First-principles data

At the r2SCAN level, TiPtAu (space group I4mm) shows a cell length a of 3.358 angstrom, a length of lattice vector c of 8.585 angstrom, a density ρ of 15.09 g/cm^3, an avg. NN distance r_NN of 2.701 angstrom and a shortest nearest-neighbor distance of 2.682 angstrom.
According to HSE06, Ni-site Mn (Mn_Ni) in double perovskite Ca2NiWO6 (1 in 4) has a cell length a of 5.403 angstrom, a cell parameter along the b axis of 5.576 angstrom, a length of lattice vector c of 9.387 angstrom, a mean dopant–neighbour distance over the 6 closest atoms of 2.131 angstrom and a relative change in volume per atom of 1.219 %.